orthorhombic Al5N3O3 (Pmm2), T/K = 600 by DFT (r2SCAN) → frequency at 50% cumulative lattice thermal conductivity 152 1/cm, frequency at 90% cumulative lattice thermal conductivity 376 1/cm